DFT results

r²SCAN+rVV10 run on HF on fluorinated m-HfO2(-111), surface F density 18.3 × 10¹⁴ cm⁻², molecularly adsorbed at 0.76 per nm² (remark: the surface is metastable, as it has a lower form; a bond of the surface opens) finished: min. d(F–Hf), adsorbate F to surface Hf = 2.25 angstrom, r_min(H···F), hydrogen bond F–H···F with adsorbate as H donor = 1.34 angstrom, largest adsorption-induced change in F-H bond length = 0.084 angstrom